DFT results

Formula & Symmetry & System & Theory & Remark & Result \\
\hline
single interstitial Au atom in a-Si$_3$N$_4$ & - & charge +1, Fermi level at mid-gap, mean over cells' lowest sites & r2SCAN+rVV10 on r2SCAN geometries & not checked against measurements; a learned potential made the glass; the guest binds to a flaw of the glass in some cells; the glass settled further in some cells & heat of solution relative to bulk Au 2.19 eV; incorporation energy relative to an isolated Au atom -1.62 eV \\
cubic Au & Fm-3m & interstitial C atom (C$_{\mathrm{i}}$), most stable site, C next to 4 Au, C taken from diamond & PBEsol on rescaled r2SCAN geometries & the same calculation in r2SCAN missed its lab check on heats of solution & E$_{sol}$ (no ZPE) 4.12 eV \\
cubic WN & Pm-3m & V_N–S complex, S next to 4 W and 8 N, including the vacancy's formation, S taken from H2S with release of H2, removed N referred to the pure element & RPBE on rescaled r2SCAN geometries & not checked against measurements & E$_{sol}$ (no ZPE) 2.49 eV; solution energy with zero-point vibrational energy (ZPVE) evaluated at the r2SCAN level 2.43 eV \\
an extra Na atom in amorphous GeSe & - & charge +1, Fermi level at mid-gap, mean over cells' lowest sites & r2SCAN & not checked against measurements; a learned potential made the glass & heat of solution relative to bulk Na -1.78 eV; incorporation energy relative to an isolated Na atom -2.86 eV \\
an extra Mo atom in amorphous Al2SiO5 & - & charge +2, Fermi level at mid-gap, mean over cells' lowest sites & HSE06 on r2SCAN geometries & not checked against measurements; a learned potential made the glass & incorporation energy relative to an isolated Mo atom -3.42 eV \\
hexagonal TaSi$_2$ & P6$_2$22 & In on the Si site (InSi), rich limits set by the pure elements or spontaneous vacancies, ignoring other compounds & r2SCAN & not checked against measurements & solution energy of In under Ta-rich conditions, relative to bulk In 1.18 eV; solution energy of In under Si-rich conditions, relative to bulk In 1.87 eV \\
single interstitial Co atom in a-Ta$_2$O$_5$ & - & charge +3, Fermi level at mid-gap, mean over cells' lowest sites & r2SCAN+rVV10 on r2SCAN geometries & not checked against measurements; a learned potential made the glass & heat of solution relative to bulk Co 0.02 eV; incorporation energy relative to an isolated Co atom -4.88 eV \\
hexagonal Ti$_2$AlC & P6$_3$/mmc & interstitial vanadium atom & PBEsol on r2SCAN geometries & not checked against measurements & heat of solution of V from bulk vanadium 2.29 eV \\